[DFT-r2SCAN] tetragonal TiAlN2 [I41/amd, no. 141], Ta incorporated on the Ti sublattice (Ta(Ti)), alloy with an ordered atomic arrangement: q_Bader(Ta) = 2.15 e, local magnetic moment on Ta = 0 μ_B, relaxation volume ΔV_rel = 3.1 Å^3, shortest tantalum-nitrogen distance = 2.10 angstrom
[DFT-r2SCAN] tantalum in place of an titanium atom in amorphous Ru50Ti50, sample mean, one value per site (remark: a learned potential made the glass): net atomic charge of Ta from Bader analysis = 0.97 e, V_Bader(Ta) = 14.4 Å^3, magnetic moment of Ta = 0 μ_B, nearest-neighbor distance of Ta = 2.52 angstrom
[r2SCAN on r2SCAN+rVV10 geometries] bare θ-TaN(0001), ending in Ta, surface Ta atom (bonded to 3 N, and to Ru of the adsorbate; level with the adsorbate-free surface's top heavy atom; one of 3 alike) beside reacted RuO4 (split into Ru (on Ta) and 4 × O (on Ta)), coverage = 1.12/nm2 (remark: the surface is metastable, as it has a lower form; other products may be lower): Bader atomic charge q(Ta) in the electronic ground state = 1.05 e, Bader charge on Ta in the core-hole state, including the charge of the hole = 0.39 e
[r2SCAN on r2SCAN+rVV10 geometries] bare Ta(110), surface Ta atom (bonded to 10 Ta, and to 2 C and 2 O of the adsorbate; level with the adsorbate-free surface's top heavy atom) beside the adsorbed product of the step Mo(CO)6 → Mo(CO)5* + CO*, coverage 0.81 per nm² (remark: the product may have lower forms): Bader atomic charge q(Ta) in the electronic ground state = 0.69 e, Bader charge on Ta in the core-hole state, including the charge of the hole = -0.01 e
[DFT-r2SCAN] HfZrO4 [Pc, no. 7], complex of Ta incorporated on the Hf sublattice and Y incorporated on the Hf sublattice (Ta(Hf)–Y(Hf)), polar orthorhombic phase, Hf and Zr in alternate (001) planes, charge 0, atom: Ta with 7 O at 1.89 to 2.22 Å, part of the defect: ground-state q_Bader(Ta) = 2.93 e
[DFT-r2SCAN] cubic TiN [Fm-3m, no. 225], decohesion at a (100) layer of tantalum atoms substituting for titanium, areal density of Ta 2.79 per nm² (1 every 4 planar primitive cells), neutral cell, cleaved between layers 2.12 Å apart with Ti and N outermost on each face, Ta on the surface after separation and relaxation: q_Bader(Ta) = 2.12 e, shortest tantalum-nitrogen distance = 1.998 angstrom, height h_Ta above the highest host surface atom = -0.22 angstrom
[DFT-r2SCAN] orthorhombic ZrSi2 [Cmcm, no. 63], Ta incorporated on the Si sublattice (Ta(Si)), lowest-energy inequivalent site: q_Bader(Ta) = 0.38 e, local magnetic moment on Ta = 0 μ_B, relaxation volume ΔV_rel = 8.7 Å^3, shortest tantalum-silicon distance = 2.68 angstrom, shortest tantalum-zirconium distance = 2.78 angstrom
[r2SCAN on r2SCAN+rVV10 geometries] OH-covered β-Ga2O3(010) (terminal hydroxyl density 5.8 nm⁻², bridging hydroxyl density 5.8 nm⁻²), Ta atom (in C8H24N4Ta; bonded to 4 N, and to O of the surface) of the adsorbed product of the step O-H* + Ta(NMe2)5 → O-Ta(NMe2)4* + HNMe2, coverage = 0.73/nm2 (remark: the product may have lower forms): Bader atomic charge q(Ta) in the electronic ground state = 2.62 e, Bader charge on Ta in the core-hole state, including the charge of the hole = 2.35 e, Bader electrons gained by the adsorbate upon core-hole creation (overestimates the charge transfer) = 0.23
[DFT-r2SCAN] molybdenite (MoS2) [P63/mmc, no. 194], complex of Ta incorporated on the Mo sublattice and a S monovacancy (Ta(Mo)–V(S)), 2H polytype, at the measured lattice, charge -1, atom: Ta with 5 S at 2.41 to 2.43 Å and 2 Mo at 3.08 Å, part of the defect (remark: the vacancy's electrons may be shared out unevenly): ground-state q_Bader(Ta) = 1.59 e
[DFT-r2SCAN] hexagonal ZrB2 [P6/mmm, no. 191], vacancy-assisted Ta migration, Zr-site substitutional–vacancy pair, vacancy also on the Zr site: Bader charge of Ta in the lowest-energy configuration = 1.47 e, m_Ta, lowest-energy state = 0 μ_B, defect relaxation volume in the ground state = -8.0 Å^3, minimum Ta-B distance in the ground state = 2.51 angstrom, minimum Ta-Zr distance in the ground state = 3.15 angstrom
[DFT-r2SCAN] hexagonal Os [P63/mmc, no. 194], Ta substitutional (Ta(Os)): q_Bader(Ta) = 1.54 e, local magnetic moment on Ta = 0 μ_B, relaxation volume ΔV_rel = 3.4 Å^3, shortest tantalum-osmium distance = 2.70 angstrom
[DFT-r2SCAN] TiN(001)–amorphous Ta2O5–TiN(001) junction, Ta atom (bonded to 4 O at 1.88 to 2.01 Å and 1 N at 2.15 Å; 2.3 Å into the amorphous Ta2O5 from the electrode's outer plane) in a stack (remark: one small model of the interface): net atomic charge of Ta from Bader analysis of the ground state = 2.75 e, core-hole-induced increase in on-site electron occupation for bands within about 1 eV of E_F = 0.77
[DFT-r2SCAN] single interstitial Ta atom in a-Ru70Ta30, seeded in the largest open-volume sites and relaxed, site-averaged (remark: a learned potential made the glass): Bader charge of Ta at its equilibrium site = 1.09 e, V_B(Ta), relaxed site = 13.7 Å^3, magnetic moment of Ta at rest = 0 μ_B, separation of the tantalum atom from its closest neighbor in the relaxed state = 2.49 angstrom
[DFT-r2SCAN] extra Ta atom in fluorosilicate glass (SiOF) with 7% F, q = +1, mean over supercells (remark: the glass is a bond-switching model; a saddle is unconfirmed; an electronic state is unsure): Bader charge on the tantalum (Ta) atom at the migration transition state = 2.15 e, total magnetic moment at the transition state of migration = 0.7 μ_B, nearest-neighbor distance of Ta at the transition state of migration = 1.86 angstrom, distortion energy of the amorphous matrix at the saddle point for migration = 13.34 eV